We ran r2SCAN+U+rVV10 on a (100)-oriented surface of TaVO₅ (P2₁/c) and found that its VBM depth below vacuum is 9.2 eV.